{"compound": "intermediate in the aqueous cleavage of the Si-Si bond of SiH-Si across the dimer of a nine-atom cage cut from Si(100) and capped with H (a cluster model of silicon) by HF", "system": "3 further explicit waters, etchant at 1 mol/L, direct path with no adduct; at this point: with the bond broken and a new group on the center", "method": "ωB97M-V/SMD//B3LYP-D4", "intrinsic atomic orbital charge on the central Si [e]": 0.72, "intrinsic atomic orbital charge on the leaving Si [e]": -0.37, "Si-F Wiberg bond order (new bond)": 0.58}
{"compound": "yttrium-doped wurtzite AlN (8.33% of cation sites)", "system": "film orientation (0001), +1% biaxial strain, Al44Y4N48 simulation cell, one quasi-random structure", "method": "r2SCAN", "remark": "not checked against measurements", "lattice constant a [Å]": 3.202, "lattice constant c [Å]": 4.993}
{"compound": "gaseous MoCl2", "system": "name: molybdenum dichloride", "method": "binary-encounter-Bethe (BEB) theory on Hartree-Fock orbitals with an ωB97M-V threshold", "remark": "not checked against measurements; Hartree-Fock's electronic state may differ from DFT's", "peak total electron-impact ionization cross section [Å²]": 11.1, "electron energy at the peak of the ionization cross section [eV]": 70}
{"compound": "oxidative reaction of CH3C(O)OOH with the Ge–Ge linkage of GeHF2–GeH3 (a molecular model of germanium) in aqueous medium", "system": "3 additional explicit water molecules, 1 M etchant, single-step oxidation, alternative to the lowest pathway found", "method": "ωB97M-V/SMD//B3LYP-D4", "remark": "this method missed its lab check; probably too high, as this functional overestimates saddles with a long O-O bond; ωB97M-V's barriers for Ge and SiGe are far above those from measured etch rates", "Gibbs energy barrier at 25 °C (largest rise from the reactants or any minimum reached first) [kJ/mol]": 122.3}
{"compound": "CH3NH* dissociation to CH2NH* + H* at the (10-15) surface of ruthenium", "method": "harmonic transition-state theory on r2SCAN+rVV10//rev-vdW-DF2", "remark": "the same calculation in rev-vdW-DF2 missed its lab check on barriers", "log10 of the forward rate constant in s⁻¹ (200 °C)": 9.1, "log10 of the forward rate constant in s⁻¹ (300 °C)": 9.8, "log10 of the forward rate constant in s⁻¹ (400 °C)": 10.2, "log10 of the backward rate constant in s⁻¹ (300 °C, per site at unit coverages)": 6.5}
{"compound": "Al on W's site in a stack of orthorhombic Hf0.5Zr0.5O2 between W(001) electrodes", "system": "in the electrode's outer plane at interface 1, at a site bonded to 2 Hf + 8 W, 7.5×10¹³ per cm²", "method": "PBEsol", "remark": "one site in one model; another form of the defect shifts it differently; the oxide holds a little charge at the Fermi level; only its sign was checked against measurements", "shift of the electron barrier (positive if the effective work function rises) [eV]": -0.08}
{"compound": "wurtzite Al0.67Sc0.33N with Y on 8.33% of the cation sites", "system": "(0001) film at +2% biaxial strain, one quasi-random Al28Sc16Y4N48 cell", "method": "r2SCAN+rVV10", "remark": "not checked against measurements", "longitudinal sound speed along c at open circuit [km/s]": 8.08}
{"compound": "the transition state of the gas-phase protolysis TaCl5 + N2H4 → Ta(NH2NH)Cl4 + HCl", "system": "singlet path, step 2 of 2", "method": "ωB97X-D3(BJ)", "H-Cl distance (bond that the reaction forms) [Å]": 1.67, "H-Cl Mayer bond order (bond that the reaction forms)": 0.48}
{"compound": "bare Mo(110) versus amorphous SiO2 with 4.1 OH per nm²", "system": "initial uptake of tricarbonyl(cycloheptatriene)molybdenum after the inhibitor acetylacetone (enol) (100 Pa; a full layer wherever it stays), precursor at 10 Pa", "method": "transition-state theory on rev-vdW-DF2//r2SCAN+rVV10 (no better than guessing on published processes)", "remark": "this method missed its lab check on sticking probabilities; first steps on ideal surfaces, not a film's selectivity; one patch of a glass that a learned potential made; the limits are for a further step that takes 1 s or no time; the slab has a lower form; this approach missed its lab check on selectivity; uptake on Mo(110) may be too high; uptake on SiO2 may be too low", "lower limit of log10 of the uptake rate on Mo(110) over that on SiO2 (150 °C)": -21.8, "lower limit of log10 of the uptake rate on Mo(110) over that on SiO2 (250 °C)": -18.2, "lower limit of log10 of the uptake rate on Mo(110) over that on SiO2 (350 °C)": -15.8, "upper limit of log10 of the uptake rate on Mo(110) over that on SiO2 (150 °C)": -20.1, "upper limit of log10 of the uptake rate on Mo(110) over that on SiO2 (250 °C)": -14.4, "upper limit of log10 of the uptake rate on Mo(110) over that on SiO2 (350 °C)": -10.5}
{"compound": "solid Cu(C8H14NO)2 (C8H14NO has SMILES CC([O-])=CC(C)=NC(C)C)", "system": "molecular crystal, space group C2/c, Z = 2 in the primitive cell", "method": "PBE0-D4//rev-vdW-DF2", "remark": "the same calculation in rev-vdW-DF2 missed its lab check on differences between like compounds; melting and decomposition are ignored; this method overstates metal-organics' vapor pressures, on average over tenfold", "log10 of the vapor pressure in Pa (25 °C)": -1.4, "log10 of the vapor pressure in Pa (100 °C)": 2.3, "log10 of the vapor pressure in Pa (150 °C)": 4.0, "log10 of the vapor pressure in Pa (200 °C)": 5.4, "sublimation temperature at a vapor pressure of 1 Torr [K]": 369}
{"compound": "c-BN", "system": "Ti interstitial (Ti_i)", "method": "r2SCAN", "Bader charge of the Ti atom (defect charge +4) [e]": 1.96, "Bader charge of the Ti atom (defect charge +2) [e]": 1.32, "Bader charge of the Ti atom (defect charge 0) [e]": 1.24, "Bader charge of the Ti atom (defect charge -1) [e]": 1.09}
{"compound": "an isolated pair of neutral Sr and Lu atoms", "system": "lowest electronic state found", "method": "scalar-relativistic r2SCAN", "highest occupied orbital energy (0.8 Å apart) [eV]": -3.60, "highest occupied orbital energy (0.9 Å apart) [eV]": -3.41, "highest occupied orbital energy (1 Å apart) [eV]": -4.05, "highest occupied orbital energy (1.1 Å apart) [eV]": -4.04, "highest occupied orbital energy (1.2 Å apart) [eV]": -3.03, "highest occupied orbital energy (1.3 Å apart) [eV]": -3.17}
{"compound": "reaction MoCp(CO)2(NO)* → Mo(CO)2(NO)* + (Cp)* on Mo(111)", "method": "r2SCAN+rVV10//rev-vdW-DF2", "remark": "this method puts whole depositions too far uphill", "reaction energy (each species adsorbed separately) [eV]": -0.22}
{"compound": "gas-phase unimolecular decomposition of the HfF2(NH2) cation to the HfF2 cation and neutral NH2", "method": "ωB97M-V//ωB97X-D3(BJ)", "remark": "not checked against measurements", "dissociation energy at 0 K [eV]": 4.95}
{"compound": "bilayer of MoSSe (S-Mo-Se from the bottom) in AbA BcB stacking", "system": "stacking sequence read from the bottom up, capital letters denote anions", "method": "rev-vdW-DF2", "remark": "not checked against measurements", "valence band maximum relative to the vacuum above [eV]": -4.765, "conduction band minimum relative to the vacuum above [eV]": -3.852}
{"compound": "cubic GaSb", "system": "La substitutional on Ga (La_Ga)", "method": "DD-RSH-CAM", "remark": "an unsure finite-size correction; not converged with the cell's size; spin-orbit coupling matters here, and is left out; less sure for a partly filled d or f shell; a charge may not be stable", "transition level above valence band (+2/0) [eV]": 0.17, "transition level below conduction band (+2/0) [eV]": 0.84}